First-principles data

Q: What does r2SCAN meta-GGA give for 2H-NaTaS2?
A: The shear modulus is 58 GPa and the Young's modulus is 143 GPa.

Task: estimate the r2SCAN+U result for Cs2CuAuO2 [No. 136].
Answer: formation energy -1.07 eV/atom

Task: estimate the HSE06 hybrid DFT result for SrMnBiH [No. 129].
Answer: volume per atom 23.1 Å^3/atom

Task: estimate the an independent-particle absorption spectrum (r2SCAN+rVV10, shifted to HSE06's gap) result for InAlTe2ICl [No. 156].
Answer: calculated offset of the absorption edge above Eg 0.50 eV, 589 nm birefringence 0.161 and optical constant n at 589 nm 2.54

Task: estimate the r2SCAN+rVV10 result for Ca2ZrN2 [No. 166].
Answer: K0 88 GPa

Q: What does r2SCAN meta-GGA give for SrNi2As4 [No. 139]?
A: The formation energy is -0.47 eV/atom.

Task: estimate the r2SCAN meta-GGA result for BiMg30O32 [No. 123].
Answer: volume per atom 9.7 Å^3/atom

Q: What does r2SCAN+U give for Cu2Pd3O8 [No. 2]?
A: The magnetic moment is 0.00 Bohr magnetons per atom.

Q: What does r2SCAN meta-GGA give for CsSrBi [No. 129]?
A: The shear modulus is 7 GPa and the Young's modulus is 18 GPa.

Task: estimate the r2SCAN meta-GGA result for MgZn2N2 [No. 73].
Answer: density 5.23 g/cc, energy above the lowest-energy combination of other phases 0 meV per atom and cohesive energy 3.20 eV/atom

Q: What does derived from AMSET without the carriers' screening of phonons (r2SCAN's bands fitted to HSE06's, with spin-orbit coupling), and from the phonons' Boltzmann equation (r2SCAN+rVV10) give for chalcopyrite MgSnAs2 (temperature: 300)?
A: The maximum n-type thermoelectric figure of merit at 600 K (κL scaled from 300 K) is 0.080.

Q: What does r2SCAN's bands fitted to HSE06's (with spin-orbit coupling) give for monoclinic gallium(III) sulfide (temperature: 300, bands: hse06, carriers: electrons, doping: 19)?
A: The Eg used (HSE06+SOC) is 2.95 eV.

Task: estimate the r2SCAN meta-GGA result for C15 Laves phase BaPd2 [Fd-3m].
Answer: volume per atom 21.4 Å^3/atom

Q: What does r2SCAN+rVV10 give for Ge4SbTe4 [No. 156]?
A: The magnetic moment is 0.00 Bohr magnetons per atom.

Q: What does r2SCAN meta-GGA give for Be5Si3(021) surface [No. 63] (remark: perhaps lowered by a distortion)?
A: The surface energy per unit area is 0.63 J m⁻².

Q: What does r2SCAN+rVV10 give for HgCd2PoTe2 [No. 156]?
A: The density is 6.91 g/cc, the energy above the lowest-energy combination of other phases is 38 meV per atom, the cohesive energy is 2.13 eV/atom and the DOS at the Fermi level is 0.00 per eV per atom.